Simulation summary

MgCd2HgTe4 (Pm), at 4 GPa
functional: PBE0
lowest optical phonon at the zone centre (negative if imaginary): 16.36 cm⁻¹

Hg5Se4Te (No. 160)
functional: PET-OMat-S (machine-learned potential)
elastic constant C44: 12.11 GPa
Poisson's ratio (Hill average): 0.337
longitudinal speed of sound in a polycrystal: 2.769 km/s
transverse speed of sound in a polycrystal: 1.372 km/s
elastic Debye temperature: 144.4 K